First-principles data

Crystal & Space group & Case & Theory & Remark & Result & measured \\
\hline
Ga$_{4}$BP$_{5}$ & I$\bar{4}$m2, no. 119 & - & GGA-PBEsol & - & elastic stiffness coefficient c$_{13}$ 65.85 GPa; elastic stiffness coefficient c$_{33}$ 164.6 GPa; elastic stiffness coefficient c$_{44}$ 74.49 GPa; Voigt-Reuss-Hill Poisson ratio ν$_{VRH}$ 0.238; Vickers hardness predicted by an empirical model 9.178 GPa; longitudinal wave velocity of the polycrystalline aggregate 6.604 km/s & - \\
Sn$_{3}$Ge$_{2}$Si$_{7}$ & P3m1, no. 156 & (11$\bar{2}$0) biaxial strain, ε$_{∥}$ = +2%, ε$_{⊥}$ = 0 & LDA & - & theoretical energy gap 0.00 eV & - \\
TiNi3SiGe & P-6m2 & at 2 GPa & LAK & - & theoretical energy gap 0.00 eV & - \\
Al$_{5}$YAs$_{5}$Se & P1, no. 1 & - & HSE & - & theoretical energy gap 0.00 eV & - \\
Be$_{2}$Hg$_{3}$S$_{5}$ & R3m, no. 160 & uniaxial strain ∥ [0001]: -3% & r²SCAN & - & volume 20.9 Å³ per atom & - \\
LaAlTeSe & Pm & - & PET-MAD-S 1.6+D3(BJ) (machine-learned potential) & - & volume 27.4 Å³ per atom & - \\
RhIrFe$_{4}$Si$_{2}$ & P$\bar{4}$m2, no. 115 & - & GGA-PBEsol & - & magnetic moment 1.18 μB per atom & - \\
Sr3CaO4 & Pm-3m & - & GGA-PBEsol & - & lattice constant a 5.058 Å; crystallographic density D$_{x}$ 4.709 g/cc; avg. NN distance r$_{NN}$ 2.529 Å & - \\
Cu2BiMnSe4 & No. 121 & using the Cu2InMnSe4 cell parameters & GGA-PBEsol & - & density of states N(E) averaged over approximately E$_{F}$ ± 0.2 eV 0.356 states/eV per atom; spin polarization near E$_{F}$ 85.47 %; max. atomic spin moment m$_{s}$ 3.552 Bohr magnetons & - \\
VCuF$_{6}$ & R$\bar{3}$, no. 148 & - & r²SCAN & - & volume 11.8 Å³ per atom & - \\
FeMg$_{2}$H$_{6}$ & Fm$\bar{3}$m, no. 225 & - & GGA-PBEsol & - & ΔE$_{f}$ -0.38 eV/atom & formation enthalpy -232.2 kJ/mol \\
Ru7Al2 & P-3m1 & - & PET-OMat-S (machine-learned potential) & - & Voigt–Reuss–Hill shear modulus 92.28 GPa; Young's modulus (Voigt–Reuss–Hill average) 244.9 GPa; elastic stiffness coefficient c$_{11}$ 402.6 GPa; elastic stiffness coefficient c$_{12}$ 189.0 GPa; elastic stiffness coefficient c$_{13}$ 134.5 GPa; elastic stiffness coefficient c$_{33}$ 406.8 GPa & - \\
Al$_{3}$LaMg$_{4}$ & P4/mmm, no. 123 & -2% (100) biaxial strain & r²SCAN & - & volume 23.5 Å³ per atom & - \\
Cu$_{6}$Ta$_{7}$ & R$\bar{3}$m, no. 166 & - & PET-OMat-S (machine-learned potential) & - & volume 15.2 Å³ per atom & - \\
AsGaO3 & P4mm & - & DD-RSH-CAM & - & theoretical energy gap 2.18 eV & - \\
SrClI & C2/m, no. 12 & - & PBEsol+D3(BJ) & doubtful & directionally averaged hole effective mass (harmonic mean) 1.300 m₀ & - \\
Cu$_{3}$TlSe$_{2}$ & C2/m, no. 12 & +1.5% (001) biaxial strain & r²SCAN50 & - & theoretical energy gap 3.49 eV & - \\
ordered HgMnSe$_{0.5}$Te$_{1.5}$ & P3m1, no. 156 & - & r²SCAN & - & ΔE$_{f}$ -0.38 eV/atom & - \\
Co$_{4}$VHf$_{3}$ & P4/mmm, no. 123 & - & GGA-PBEsol & - & incompressibility 163 GPa & - \\
V$_{3}$Mg$_{2}$O$_{8}$ & C2/m, no. 12 & - & GGA-PBEsol & - & volume 10.2 Å³ per atom & - \\
HfFeBC & P4/nmm & - & GGA-PBEsol & not the ground state & orbital magnetic moment μ$_{L}$ of the most magnetic species 0.045 Bohr magnetons; Voigt-Reuss-Hill Poisson ratio ν$_{VRH}$ 0.281; longitudinal wave velocity of the polycrystalline aggregate 6.380 km/s; speed of sound (shear waves, polycrystal) 3.520 km/s; Debye temperature derived from elastic moduli 536.8 K & - \\
CoRu$_{3}$Zr$_{2}$Si$_{2}$Ge & Amm2, no. 38 & - & HSEsol & - & theoretical energy gap 0.00 eV & - \\
AlTi$_{3}$N & Pm$\bar{3}$m, no. 221 & +3% (111) biaxial strain & SCAN+rVV10 & doubtful & ΔE vs. the undeformed cell 19.46 meV/atom & - \\
Ga$_{3}$In$_{4}$P$_{3}$As$_{4}$ & R3m, no. 160 & - & PET-OMat-S (machine-learned potential) & - & incompressibility 56 GPa & - \\
SnGe5SeTe5 & Cm & -1.5% uniaxial strain along [001] & r²SCAN & - & theoretical lowest direct bandgap 0.580 eV & - \\
Ba$_{4}$As$_{2}$S & Fd$\bar{3}$m, no. 227 & - & r²SCAN & - & ΔE$_{f}$ -1.55 eV/atom & - \\
Mo$_{2}$WGe$_{2}$Si$_{4}$ & C2/m, no. 12 & - & PET-MAD-S 1.6 (machine-learned potential) & without LO-TO splitting & highest phonon wavenumber at q = 0 (without LO–TO splitting) 423 cm⁻¹ & - \\
CuY & Cmcm, no. 63 & - & BEEF-vdW & - & volume 22.0 Å³ per atom & - \\
Ga$_{2}$NiIr$_{2}$Zr$_{3}$Mg & Amm2, no. 38 & - & SevenNet-0 (machine-learned potential) & - & volume 17.5 Å³ per atom & - \\
In$_{3}$YC$_{3}$ & P6$_{3}$/mmc, no. 194 & - & HSE & - & volume 16.2 Å³ per atom & - \\
MgCdZnSe3 & P63mc & - & r²SCAN & - & volume 25.9 Å³ per atom & - \\
TiCr$_{2}$NiSe$_{6}$ & R3, no. 146 & - & HSE & - & max. atomic spin moment m$_{s}$ 3.123 Bohr magnetons & - \\